When a 3-layer stack of WSi2N4 in AbBcBbA CaAbAaC AbBcBbA stacking (stacking sequence read from the bottom up, capital letters denote anions) is calculated with optB86b-vdW (remark: not checked against measurements; this method probably binds layers somewhat too strongly), the interlayer binding energy (per interface) is 27.48 meV/Å². We ran DD-PBE0 on HSE06 geometries on a Si-for-Zr substitution paired with a Si-for-Zr substitution (SiZr–SiZr) in monoclinic ZrO₂ (P2₁/c) (charge -1, spin 1/2, about C1 symmetry, nucleus: O with 4 Zr at 2.14 to 2.29 Å, 3.91 Å from the atom with the most spin) (remark: this charge is never the stable one) and found that its isotropic ¹⁷O hyperfine coupling a is -2.11 MHz, its axial ¹⁷O hyperfine coupling b (A∥ = a + 2b) is -3.73 MHz, its quadrupole coupling eQVzz/h of ¹⁷O is -1.08 MHz and its net spin on the atom (in its Voronoi cell) is 0.042 electrons. When a bilayer of WSiGeN4 (N-Si-N-W-N-Ge-N from the bottom) in AbBcBbA BcCaCcB stacking (stacking sequence read from the bottom up, capital letters denote anions) is calculated with r²SCAN+rVV10, the interlayer spacing between the facing atomic planes is 2.935 Å, the interlayer shear mode of rigid layers is 14.9 cm-1 and the interlayer breathing mode of rigid layers is 27.2 cm-1. When the band of the O-H stretch of hydrogen-bonded OH bonded to Ga and In (the higher in wavenumber of 2 such; one mode per cell) at the reacting site before the step O-H* + O-WF5* → (O)2WF4* + HF (earlier: WF6 binds at O-H and loses F as HF) on amorphous InGaZnO₄ slab bearing 6.9 OH per square nanometer of surface (computational cell 1.2 nm² in area) is calculated with DFT (PBEsol) (remark: such values missed their lab check in r2SCAN+rVV10; one small patch, and a learned potential made the glass), the harmonic wavenumber is 3488 cm-1. When a shorted capacitor of polar (Pca21) Hf0.5Zr0.5O2 (111) between Ru(0001) electrodes (6 cation planes thick, ordered alloy, hcp Ru strained to fit the film, abrupt single-domain model, polarization counted from cubic fluorite, with Mo in place of the metal of the electrode's first plane at its top interface, polarized away from the top interface) is calculated with HSE06 band edges on the r²SCAN+rVV10 line-up (remark: this method missed its lab check), the electron barrier (interface that the polarization points away from) is 1.59 eV, the electron barrier (interface that the polarization points toward) is 2.47 eV, the hole barrier (interface that the polarization points away from) is 4.16 eV and the hole barrier (interface that the polarization points toward) is 3.29 eV. We ran LAK on r²SCAN geometries on a Zn atom (neighbours O at 1.95, 1.98, 2.00 and 2.07 Å; nearest metal Zn at 2.68 Å; 2.52 Å from the defect) at interstitial H (charge +1; as a hydroxyl; nearest metals Zn at 2.5 Å, Zn at 2.6 Å, Zn at 2.6 Å, In at 2.6 Å and In at 2.8 Å) in amorphous indium-zinc oxide (1:1 In:Zn) (remark: such values missed their lab check; a learned potential made the glass) and found that its quadrupole coupling C_Q of ⁶⁷Zn is 25.8 MHz and its field-gradient asymmetry η is 0.79. We ran r²SCAN+rVV10 on the reaction 1/2 Cl2(g) → Cl(surface) on clean In₀.₅Ga₀.₅As(110) surface after uptake of 4.1 Cl atoms/nm² (periodic surface cell, 1.46 nm² in area) (remark: this method missed its lab check on metals; a rebuilt layer, which a real surface needn't reach; the alloy is an ordered stand-in) and found that its mean reaction energy (from zero up to this coverage) is -1.91 eV and its mean reaction energy (from 2.7 per nm² up to this coverage) is -1.67 eV. When N on O's site in HfSiO4 (I41/amd) (net spin 2 μB at charge +3 and 1 μB at charge +2, in a metastable form at charge +2) is calculated with DFT (r2SCAN) (remark: one charge is never the lowest (negative U); the same atoms are lower as another defect; the spin is unsure; from an extrapolated curve; such barriers missed their lab check, and real ones can be far lower), the classical capture barrier from the configuration-coordinate curves (electron capture at charge +3) is 1.98 eV, the Marcus capture barrier (electron capture at charge +3) is 1.90 eV and the Marcus capture barrier (hole capture at charge +2) is 0.11 eV. When scission of surface-bound CH₃C(O)₂CHC(C)O into surface-bound CH₃C(O)₂CHCO and a carbon adatom on Rh(100) is calculated with r²SCAN+rVV10//rev-vdW-DF2 (remark: the same calculation in rev-vdW-DF2 missed its lab check), the activation barrier from the adsorbed reactant is 0.90 eV. When the reaction N-H* + N-ZnEt* → (N)2Zn* + C2H6 (later ligand exchange; following N-H* + ZnEt2 → N-ZnEt* + C2H6; the grafted Zn is bonded to one N and one NH2 of the surface) on β-Si₃N₄(0001) with respective NH₂ and NH surface densities of 6.0 and 6.0 nm⁻² (simulation box cross-sectional area: 1.50 nm2) is calculated with transition-state theory on RPBE//r²SCAN+rVV10 (remark: r2SCAN+rVV10 missed its lab check on barriers; a lower path may exist; may be largely strain), the log10 of the rate constant of crossing the barrier in s⁻¹ (100 °C) is -6.6, the log10 of the rate constant of crossing the barrier in s⁻¹ (200 °C) is -2.4, the log10 of the rate constant of crossing the barrier in s⁻¹ (300 °C) is 0.3 and the log10 of the rate constant of crossing the barrier in s⁻¹ (400 °C) is 2.2. We ran harmonic transition-state theory on optB88-vdW//rev-vdW-DF2 on Ti(CH₃)Cl₃* → Ti(CH₂)Cl₃* + H* on Al-terminated Al₃Ti(110) with 17.1 H nm⁻² preadsorbed (slab area 1.4 × 10⁻¹⁴ cm² per cell) (remark: the same calculation in rev-vdW-DF2 missed its lab check on clean surfaces' barriers; the search may have missed a lower arrangement of the layer; a lower path may have been missed; any barrier to entering the layer is left out; may be too fast, as any rise to the separated fragments isn't counted) and found that its log10 of the reaction probability per collision from the gas (300 °C, if the layer doesn't block it) is -4.8. When an F atom (bonded to 2 Ga of the surface) of reacted SF6 (split into F3S (with no bond to the surface) and 3 × F (on Ga)) on clean GaAs(110) surface (θ = 0.74 nm⁻²) is calculated with HSE06 ΔSCF on r²SCAN+rVV10 geometries (remark: not checked against measurements; other products may be lower), the core-level F 1s binding-energy shift (relative to F bonded to S in gaseous SF6) is -5.38 eV.